compound  symmetry  functional  result
potassium sodium neptunium sulfide K2Na2NpS4  C2/m  r2SCAN+rVV10  Vzz at the K nucleus 2.70 ×10²¹ V/m²; asymmetry parameter of the electric field gradient at K 0.42; K NQCC (absolute value) 3.94 MHz; highest NQR transition frequency for K 2.03 MHz; Vzz at the Na nucleus -0.87 ×10²¹ V/m²; asymmetry parameter of the electric field gradient at Na 0.87
Ti5ZnBi3 intermetallic  P6_3/mcm  r²SCAN  Vzz at the Zn nucleus -1.37 ×10²¹ V/m²; asymmetry parameter of the electric field gradient at Zn 0.00; Zn NQCC (absolute value) 4.04 MHz; highest NQR transition frequency for Zn 1.21 MHz; Vzz at the Bi nucleus -16.2 ×10²¹ V/m²; asymmetry parameter of the electric field gradient at Bi 0.42
LaV4Fe8 intermetallic  I4/mmm  r²SCAN  Vzz at the La nucleus 3.42 ×10²¹ V/m²; asymmetry parameter of the electric field gradient at La 0.00; La NQCC (absolute value) 17.0 MHz; highest NQR transition frequency for La 3.65 MHz; Vzz at the V nucleus 3.37 ×10²¹ V/m²; asymmetry parameter of the electric field gradient at V 0.34
calcium gold silicide Ca2Au3Si  Pmm2  r²SCAN  Vzz at the Si nucleus 5.10 ×10²¹ V/m²; asymmetry parameter of the electric field gradient at Si 0.29
Ca2RuAgN  P4/mmm  r²SCAN  Vzz at the Ca nucleus -3.96 ×10²¹ V/m²; asymmetry parameter of the electric field gradient at Ca 0.69; Ca NQCC (absolute value) 3.91 MHz; highest NQR transition frequency for Ca 0.794 MHz; Vzz at the Ru nucleus -22.0 ×10²¹ V/m²; asymmetry parameter of the electric field gradient at Ru 0.00
hafnium aluminum nitride Hf3Al2N  P4_132  r²SCAN  Vzz at the Hf nucleus 22.2 ×10²¹ V/m²; asymmetry parameter of the electric field gradient at Hf 0.75; Hf NQCC (absolute value) 1809 MHz; highest NQR transition frequency for Hf 365 MHz; Vzz at the Al nucleus -1.62 ×10²¹ V/m²; asymmetry parameter of the electric field gradient at Al 0.00
Er4Si2O7S3  I4_1/amd  r²SCAN  Vzz at the Si nucleus 2.78 ×10²¹ V/m²; asymmetry parameter of the electric field gradient at Si 0.94
WCr2Ni9 intermetallic  P4/mmm  r²SCAN  Vzz at the Cr nucleus -0.55 ×10²¹ V/m²; asymmetry parameter of the electric field gradient at Cr 0.00; Cr NQCC (absolute value) 2.00 MHz; highest NQR transition frequency for Cr 1.00 MHz
lithium uranium chloride Li2UCl6  P-31c  r2SCAN+rVV10  Vzz at the Cl nucleus 2.13 ×10²¹ V/m²; asymmetry parameter of the electric field gradient at Cl 0.22; Cl NQCC (absolute value) 4.20 MHz; highest NQR transition frequency for Cl 2.12 MHz
SrCaSn2O6  Pmc21  r²SCAN  Vzz at the Sr nucleus -5.31 ×10²¹ V/m²; asymmetry parameter of the electric field gradient at Sr 0.63; Sr NQCC (absolute value) 39.2 MHz; highest NQR transition frequency for Sr 6.31 MHz; Vzz at the Ca nucleus -2.39 ×10²¹ V/m²; asymmetry parameter of the electric field gradient at Ca 0.01
ScNiAl2  Cmcm  r²SCAN  Vzz at the Sc nucleus -3.37 ×10²¹ V/m²; asymmetry parameter of the electric field gradient at Sc 0.74; Sc NQCC (absolute value) 17.9 MHz; highest NQR transition frequency for Sc 3.62 MHz; Vzz at the Ni nucleus 2.50 ×10²¹ V/m²; asymmetry parameter of the electric field gradient at Ni 0.36
YZnAl  P63/mmc  r²SCAN  Vzz at the Y nucleus -3.66 ×10²¹ V/m²; asymmetry parameter of the electric field gradient at Y 0.00; Vzz at the Zn nucleus 6.10 ×10²¹ V/m²; asymmetry parameter of the electric field gradient at Zn 0.00; Zn NQCC (absolute value) 18.0 MHz; highest NQR transition frequency for Zn 5.40 MHz
huntite-type TbFe3(BO3)4  -  r2SCAN+U  Vzz at the Fe nucleus -1.75 ×10²¹ V/m²; asymmetry parameter of the electric field gradient at Fe 0.23
K2MoH7  C2/c  r²SCAN  Vzz at the K nucleus 1.04 ×10²¹ V/m²; asymmetry parameter of the electric field gradient at K 0.61; K NQCC (absolute value) 1.51 MHz; highest NQR transition frequency for K 0.802 MHz; Vzz at the Mo nucleus 13.7 ×10²¹ V/m²; asymmetry parameter of the electric field gradient at Mo 0.14
RbCuAuCl6  P1  r2SCAN+U+rVV10  Vzz at the Rb nucleus 3.74 ×10²¹ V/m²; asymmetry parameter of the electric field gradient at Rb 0.95; Rb NQCC (absolute value) 12.1 MHz; highest NQR transition frequency for Rb 6.88 MHz; Vzz at the Cu nucleus -11.2 ×10²¹ V/m²; asymmetry parameter of the electric field gradient at Cu 0.21
bismuth thorium telluride BiThTe  P4/nmm  r2SCAN+rVV10  Vzz at the Bi nucleus -56.2 ×10²¹ V/m²; asymmetry parameter of the electric field gradient at Bi 0.00; Bi NQCC (absolute value) 573 MHz; highest NQR transition frequency for Bi 95.6 MHz; Vzz at the Th nucleus -8.22 ×10²¹ V/m²; asymmetry parameter of the electric field gradient at Th 0.00
cesium magnesium uranium oxide Cs2MgU3O12  R-3m  r²SCAN  Vzz at the Cs nucleus 1.57 ×10²¹ V/m²; asymmetry parameter of the electric field gradient at Cs 0.00; Cs NQCC (absolute value) 0.130 MHz; highest NQR transition frequency for Cs 0.028 MHz; Vzz at the Mg nucleus 0.49 ×10²¹ V/m²; asymmetry parameter of the electric field gradient at Mg 0.00
cesium lithium bismuth selenide CsLiBi2Se4  Cmcm  r2SCAN+rVV10  Vzz at the Cs nucleus -4.12 ×10²¹ V/m²; asymmetry parameter of the electric field gradient at Cs 0.40; Cs NQCC (absolute value) 0.342 MHz; highest NQR transition frequency for Cs 0.072 MHz; Vzz at the Li nucleus -0.095 ×10²¹ V/m²; asymmetry parameter of the electric field gradient at Li 0.41
Hf4Ir3Pd intermetallic  Pm  r²SCAN  Vzz at the Pd nucleus -4.96 ×10²¹ V/m²; asymmetry parameter of the electric field gradient at Pd 0.60; Pd NQCC (absolute value) 79.1 MHz; highest NQR transition frequency for Pd 22.4 MHz
barium rhodium palladium silicide BaRhPdSi2  I-4m2  r²SCAN  Vzz at the Pd nucleus 4.65 ×10²¹ V/m²; asymmetry parameter of the electric field gradient at Pd 0.00; Pd NQCC (absolute value) 74.2 MHz; highest NQR transition frequency for Pd 22.3 MHz; Vzz at the Si nucleus -1.48 ×10²¹ V/m²; asymmetry parameter of the electric field gradient at Si 0.27
scandium zinc germanide Sc6Zn23Ge  Fm-3m  r²SCAN  Vzz at the Sc nucleus 0.26 ×10²¹ V/m²; asymmetry parameter of the electric field gradient at Sc 0.00; Sc NQCC (absolute value) 1.40 MHz; highest NQR transition frequency for Sc 0.299 MHz; Vzz at the Ge nucleus 0.00 ×10²¹ V/m²
CoSO4  Pnma  r2SCAN+U  Vzz at the Co nucleus 7.85 ×10²¹ V/m²; asymmetry parameter of the electric field gradient at Co 0.84; Co NQCC (absolute value) 79.7 MHz; highest NQR transition frequency for Co 15.8 MHz; Vzz at the S nucleus 0.99 ×10²¹ V/m²; asymmetry parameter of the electric field gradient at S 0.80
KFe4HC13O13  Cc  r2SCAN+rVV10  Vzz at the K nucleus -1.63 ×10²¹ V/m²; asymmetry parameter of the electric field gradient at K 0.57; K NQCC (absolute value) 2.38 MHz; highest NQR transition frequency for K 1.25 MHz; Vzz at the H nucleus -0.72 ×10²¹ V/m²; asymmetry parameter of the electric field gradient at H 0.68
La4Ag2GaAl intermetallic  R-3m  r²SCAN  Vzz at the Ag nucleus 0.38 ×10²¹ V/m²; asymmetry parameter of the electric field gradient at Ag 0.00; Vzz at the Ga nucleus 0.45 ×10²¹ V/m²; asymmetry parameter of the electric field gradient at Ga 0.00; Ga NQCC (absolute value) 1.84 MHz; highest NQR transition frequency for Ga 0.922 MHz